tetragonal rutile SnO2, (100) in-plane biaxial strain of +3%, no out-of-plane cell relaxation
functional: DFT (LDA)
softest optical mode frequency at q = 0 (negative if unstable): 100.2 cm-1

TiN2O6F2 [P-3]
functional: DFT (r2SCAN)
remark: doubtful
harmonic average of the effective mass of holes over crystal directions: 2.157 mₑ